First-principles data

## amorphous InGaZnO4 with a low mass density of 5.53 g cm⁻³, O atom (bonded to 2 In and 1 Ga; 2.90 Å from the defect) at interstitial H (charge -1; as H on metal; nearest metals Ga at 1.5 Å, Ga at 2.5 Å, Zn at 2.8 Å, Ga at 3.3 Å and Ga at 3.4 Å)
LAK on r2SCAN geometries results
remark: such values missed their lab check; a learned potential made the glass; usually not the lowest form at this charge; includes a lasting rearrangement of the glass
electric quadrupole coupling constant C_Q of the O-17 nucleus: 3.96 MHz